Compound	Space group	Case	Theory	Remark	Result
Hf$_3$NbS$_8$	P$\bar{3}$m1, No. 164	phosphorus dopant on a sulfur site ($\mathrm{P_{S}}$) (site 3 of 4), 1 of 24 replaced	optB88-vdW	-	density of states within about 0.4 eV of the Fermi level 0.325 states/eV per atom
CaYSe$_2$	P4/mmm, No. 123	-	WC+SOC	-	density of states within about 0.4 eV of the Fermi level 0.322 states/eV per atom
Mg$_3$Pd$_2$Ag$_3$	P$\bar{6}$2m, No. 189	neutral hydrogen interstitial ($\mathrm{H_{i}}$), 24 atoms per supercell	r2SCAN+rVV10	-	density of states within about 0.4 eV of the Fermi level 0.299 states/eV per atom
YScZnIn	F$\bar{4}$3m, No. 216	-	SG4	-	density of states within about 0.4 eV of the Fermi level 0.715 states/eV per atom
Y$_2$Rh$_2$In	C2/m, No. 12	-	r2SCAN+SOC	-	density of states within about 0.4 eV of the Fermi level 0.606 states/eV per atom
α-tin monoxide	P4/nmm, No. 129	lead dopant on a tin site ($\mathrm{Pb_{Sn}}$), 1 of 16 replaced	r2SCAN+rVV10	-	density of states within about 0.4 eV of the Fermi level 0.036 states/eV per atom
Pt2Si	I4/mmm	-	LDA	-	density of states within about 0.4 eV of the Fermi level 0.257 states/eV per atom
Cu$_7$Sn	Fm$\bar{3}$m, No. 225	bismuth dopant on a tin site ($\mathrm{Bi_{Sn}}$), 1 of 4 replaced	r2SCAN	-	density of states within about 0.4 eV of the Fermi level 0.295 states/eV per atom
Sr$_2$GaAl$_7$	P$\bar{4}$m2, No. 115	lithium dopant on a gallium site ($\mathrm{Li_{Ga}}$), 1 of 4 replaced	PBEsol	-	density of states within about 0.4 eV of the Fermi level 0.270 states/eV per atom
CaTiNbIr$_2$	I$\bar{4}$m2, No. 119	neutral calcium monovacancy ($\mathrm{V_{Ca}}$), 25 atoms per supercell	PBEsol	-	density of states within about 0.4 eV of the Fermi level 0.690 states/eV per atom
TaNb$_2$WC$_3$	R3m, No. 160	neutral tantalum monovacancy ($\mathrm{V_{Ta}}$), 28 atoms per supercell	HSE12s	-	density of states within about 0.4 eV of the Fermi level 0.335 states/eV per atom
Ti$_2$Ni	Fd$\bar{3}$m, No. 227	palladium dopant on a nickel site ($\mathrm{Pd_{Ni}}$), 1 of 8 replaced	r2SCAN+rVV10	-	density of states within about 0.4 eV of the Fermi level 1.200 states/eV per atom
Ti5Se4	I4/m	S substituting for Se, 1 in 12	HSE06	-	density of states within about 0.4 eV of the Fermi level 0.536 states/eV per atom
FePd$_6$Zn$_5$	C2/m, No. 12	-	BEEF-vdW	-	density of states within about 0.4 eV of the Fermi level 0.398 states/eV per atom; spin polarisation near the Fermi level -40.77 %; largest spin moment on one atom 3.041 μB
Pt3TeSSe4	P3m1	neutral Te-on-Se antisite (site 4 of 4), 36-atom cell	rVV10	-	density of states within about 0.4 eV of the Fermi level 0.317 states/eV per atom
TaW$_2$Mo$_4$	I4mm, No. 107	neutral antisite tungsten on the tantalum sublattice ($\mathrm{W_{Ta}}$), 35 atoms per supercell	PBEsol	-	density of states within about 0.4 eV of the Fermi level 0.495 states/eV per atom
Pa$_3$P$_4$	I$\bar{4}$3d, No. 220	-	PBEsol	-	density of states within about 0.4 eV of the Fermi level 1.294 states/eV per atom
NiCuAl3	P3m1	neutral Cu-on-Ni antisite, 30-atom cell	SCAN+rVV10	-	density of states within about 0.4 eV of the Fermi level 0.205 states/eV per atom
TiNbRuAl$_5$	P4/mmm, No. 123	-	PBEsol+SOC	-	density of states within about 0.4 eV of the Fermi level 0.651 states/eV per atom
Ru$_3$CoNiAl$_5$	P4mm, No. 99	neutral ruthenium monovacancy ($\mathrm{V_{Ru}}$) (next to 8 Al, 1 Co and 5 Ru), 40 atoms per supercell	r2SCAN+rVV10	-	density of states within about 0.4 eV of the Fermi level 0.482 states/eV per atom
NbRh	Pmma, No. 51	indium dopant on a niobium site ($\mathrm{In_{Nb}}$) (site 1 of 2), 1 of 12 replaced	PBEsol	-	density of states within about 0.4 eV of the Fermi level 0.858 states/eV per atom
Sr$_2$InRh$_3$Sn$_4$	P$\bar{4}$m2, No. 115	-	r2SCAN	-	density of states within about 0.4 eV of the Fermi level 0.573 states/eV per atom
SrPdNiZn	R3m	neutral Zn-on-Pd antisite, 32-atom cell	HSE06	-	density of states within about 0.4 eV of the Fermi level 0.355 states/eV per atom
SrRh$_4$Ga$_6$	P$\bar{6}$m2, No. 187	neutral hydrogen interstitial ($\mathrm{H_{i}}$), 33 atoms per supercell	HSE12s	-	density of states within about 0.4 eV of the Fermi level 0.325 states/eV per atom
Ta$_5$NbN$_3$	R3, No. 146	-	HSE06	-	density of states within about 0.4 eV of the Fermi level 0.345 states/eV per atom
Sr$_2$CoPtN	P4/mmm, No. 123	-	PBEsol	-	density of states within about 0.4 eV of the Fermi level 0.477 states/eV per atom
MoAl$_4$	Cm, No. 8	tin dopant on a molybdenum site ($\mathrm{Sn_{Mo}}$) (10-fold site), 1 of 6 replaced	r2SCAN+SOC	-	density of states within about 0.4 eV of the Fermi level 0.244 states/eV per atom
Hf$_2$Zr$_2$Co$_2$In$_5$	P2/m, No. 10	neutral antisite zirconium on the cobalt sublattice ($\mathrm{Zr_{Co}}$), 33 atoms per supercell	PBEsol	-	density of states within about 0.4 eV of the Fermi level 0.621 states/eV per atom
Ca$_5$Ir$_3$O$_{12}$	P$\bar{6}$2m, No. 189	hafnium dopant on a calcium site ($\mathrm{Hf_{Ca}}$) (7-fold site), 1 of 10 replaced	optB86b-vdW	doubtful: the average over energy may be far from the value at the Fermi level itself, and can even change the other way	density of states within about 0.4 eV of the Fermi level 0.489 states/eV per atom
TiAl$_7$	C2/m, No. 12	tantalum dopant on a titanium site ($\mathrm{Ta_{Ti}}$), 1 of 9 replaced	HSE06	doubtful	density of states within about 0.4 eV of the Fermi level 0.396 states/eV per atom
Pt3B2	R-3c	N substituting for B, 1 in 16	HSEsol	-	density of states within about 0.4 eV of the Fermi level 0.166 states/eV per atom
Ti$_2$FeAl$_3$	P6$_3$/mmc, No. 194	neutral antisite iron on the titanium sublattice ($\mathrm{Fe_{Ti}}$), 36 atoms per supercell	r2SCAN	doubtful	density of states within about 0.4 eV of the Fermi level 0.749 states/eV per atom; spin polarisation near the Fermi level 3.54 %; net spin moment of the cell 10.77 μB; largest spin moment on one atom 3.099 μB